Calculated properties

| Formula | System | Method | Remark | Arrhenius activation energy at 250 °C, relative to the adsorbed state [eV] | lg(k/s⁻¹) for the reaction starting from the adsorbed state, 250 °C | Decadic logarithm of the reaction probability per incident molecule at 250 °C |
|---|---|---|---|---|---|---|
| SiOCH, modeled as methylated amorphous SiO₂ with 2.8 Si-CH₃ and 1.4 OH per nm² | reaction Ru(chd)(CO)3 → Ru(chd)(CO)2* + CO (Ru(chd)(CO)3 = tricarbonyl(1,3-cyclohexadiene)ruthenium) at a full inhibitor layer of (dimethylamino)trimethylsilane (bound by SiMe3(NMe2) + H* → SiC3H9* + C2H7N; 0.7 per nm²), 1.45 nm² cell, gas at 10 Pa | transition-state theory on ωB97M-V//r2SCAN+rVV10 | not checked against measurements; one patch of a glass that a learned potential made; the slab may have a lower form; with estimated vibrations | 1.45 | -1.2 | -13.7 |